Computed values

1. Si(110), with one H on each top Si atom, etch step (*Si)(*SiH)2SiF + HF(g) → (*SiH)2SiF2 + *SiH (HF breaking the Si-Si back bond), 1.25 nm² cell: transition-state theory on HSE06-D3(BJ)//r²SCAN+rVV10 (remark: r2SCAN+rVV10 missed its lab check on barriers) log10 of the reaction rate per free site in s⁻¹ from the gas phase at 1 Torr and 25 °C -23.5, log10 of the reaction rate per free site in s⁻¹ from the gas phase at 1 Torr and 250 °C -12.0, log10 of the reaction rate per free site in s⁻¹ from the gas phase at 1 Torr and 600 °C -5.8, log₁₀ of the surface reaction rate constant k (s⁻¹) from the adsorbed state at 25 °C -18.4, log₁₀ of the surface reaction rate constant k (s⁻¹) from the adsorbed state at 250 °C -5.3
2. amorphous SiO2 with 4.1 Si-CH3 per nm², etch step (*O)3Si(CH3) + HCl(g) → (*O)3SiCl + CH4(g) (HCl replacing CH3), at the Si that starts bonded to O at 1.62, O at 1.64, O at 1.67 and C at 1.85 Å, whose 1.85 Å bond breaks, 1.45 nm² cell: transition-state theory on rev-vdW-DF2//r²SCAN+rVV10 (remark: r2SCAN+rVV10 missed its lab check on barriers; may include the release of crowding strain; one patch of a glass that a learned potential made; one site of one small amorphous model) log10 of the reaction rate per free site in s⁻¹ from the gas phase at 1 Torr and 25 °C -24.1, log10 of the reaction rate per free site in s⁻¹ from the gas phase at 1 Torr and 250 °C -12.7, log10 of the reaction rate per free site in s⁻¹ from the gas phase at 1 Torr and 600 °C -6.5, log₁₀ of the surface reaction rate constant k (s⁻¹) from the adsorbed state at 25 °C -19.5, log₁₀ of the surface reaction rate constant k (s⁻¹) from the adsorbed state at 250 °C -6.2, log₁₀ of the surface reaction rate constant k (s⁻¹) from the adsorbed state at 600 °C 0.9
3. clean silicon (001) 2×1 surface with one tin atom just beneath the site, reaction AsH3(g) → AsH2* + H* (dissociative adsorption) at the two atoms of one dimer (bare Si and bare Si), in-plane supercell area 2.36 nm²: transition-state theory on HSE06-D3(BJ)//r²SCAN+rVV10 (remark: r2SCAN+rVV10 missed its lab check on barriers) log10 of the reaction rate per free site in s⁻¹ from the gas at 1 Torr and 800 °C 4.5, log10 of the reaction rate per free site in s⁻¹ from the gas at 1 Torr and 1000 °C 4.3
4. biaxially strained (−1.5%) clean Ge(001)-(2×1), reaction Si2H6(g) → Si2H5* + H* (dissociative adsorption) at the two atoms of one dimer (bare Ge and bare Ge), in-plane supercell area 2.48 nm²: transition-state theory on HSE06-D3(BJ)//r²SCAN+rVV10 (remark: r2SCAN+rVV10 missed its lab check on barriers) log10 of the reaction rate per free site in s⁻¹ from the gas at 1 Torr and 300 °C 2.2, log10 of the reaction rate per free site in s⁻¹ from the gas at 1 Torr and 400 °C 2.1, log10 of the reaction rate per free site in s⁻¹ from the gas at 1 Torr and 500 °C 2.1, log10 k (s⁻¹) for barrier crossing from the adsorbed state, 300 °C 6.9, log10 k (s⁻¹) for barrier crossing from the adsorbed state, 400 °C 7.7, log10 k (s⁻¹) for barrier crossing from the adsorbed state, 500 °C 8.3